Computed values

r2SCAN+rVV10 predicts that K2HgTiS4 [I-4] has an effective mass of electrons of 0.75 m_e.
DFT-r2SCAN predicts that InK3O3 [P-1] has an energy above the convex hull of 9 meV/atom, a cohesive energy of the solid of 3.49 eV/atom and a crystal density of 3.27 g/cc.